## reaction Rh(acac)(CO)2* → Rh(acac)(CO)* + CO* on Rh(211), acac: acetylacetonate
rev-vdW-DF2 results
length of the breaking Rh-C bond in the transition state: 2.44 Å
magnitude of the imaginary frequency at the transition state in the rigid-slab approximation: 182 cm-1
net Bader charge of the adsorbate at the transition state: -0.65 e
ΔE_ZPE‡ for the forward reaction: -0.02 eV